Calculated properties

Calculations on Li3Nb7O19 in P63/m with r2SCANh yield an electronic part of the relative permittivity (ε_el) of 5.39, a minimum optical phonon frequency at q = 0 of -219 cm⁻¹ and a highest optical phonon frequency for q → 0 including the nonanalytic term of 995 cm⁻¹.
Calculations on CaHgSi2P4 in I-4 with r2SCANh yield an electronic part of the relative permittivity (ε_el) of 10.04, a minimum optical phonon frequency at q = 0 of 50 cm⁻¹ and a highest optical phonon frequency for q → 0 including the nonanalytic term of 527 cm⁻¹.
With r2SCANh, we obtain for ordered Mg0.5Zn0.5S in P-4m2 an electronic part of the relative permittivity (ε_el) of 4.39, a minimum optical phonon frequency at q = 0 of 110 cm⁻¹ and a highest optical phonon frequency for q → 0 including the nonanalytic term of 426 cm⁻¹.
Calculations on ordered MgTe0.75Se0.25 in P-4m2 with r2SCAN meta-GGA yield an electronic part of the relative permittivity (ε_el) of 4.83.
With HSEsol, we obtain for CdInSbTe in R3m an electronic part of the relative permittivity (ε_el) of 10.17, a minimum optical phonon frequency at q = 0 of 32 cm⁻¹ and a highest optical phonon frequency for q → 0 including the nonanalytic term of 196 cm⁻¹.
Calculations on Bi2CuFeO6 in R3 with HSE06, on the structure from r2SCAN+U yield an electronic part of the relative permittivity (ε_el) of 9.28.